derived from G0W0 from r2SCAN (with r2SCAN's spin-orbit coupling added) gives vacancy-ordered double perovskite cesium platinum iodide a calculated absolute difference between the G0W0+SOC band gap and 1.7 eV of 0.06 eV.
derived from G0W0 from r2SCAN (with r2SCAN's spin-orbit coupling added) predicts that BaCdSbH (space group P-3m1) has a calculated absolute difference between the G0W0+SOC band gap and 1.7 eV of 0.44 eV.
derived from G0W0 from r2SCAN (with r2SCAN's spin-orbit coupling added) gives NaSnAs (space group P63mc) a calculated absolute difference between the G0W0+SOC band gap and 1.7 eV of 0.51 eV.
derived from G0W0 from r2SCAN (with r2SCAN's spin-orbit coupling added) gives MgCdSn2P4 (space group I-42m) a calculated absolute difference between the G0W0+SOC band gap and 1.7 eV of 0.51 eV.
derived from G0W0 from r2SCAN (with r2SCAN's spin-orbit coupling added) predicts that BaGaSnH (space group P3m1) has a calculated absolute difference between the G0W0+SOC band gap and 1.7 eV of 1.04 eV.
derived from G0W0 from r2SCAN (with r2SCAN's spin-orbit coupling added) gives MgIn2SnP4 (space group I-42m) a calculated absolute difference between the G0W0+SOC band gap and 1.7 eV of 0.18 eV.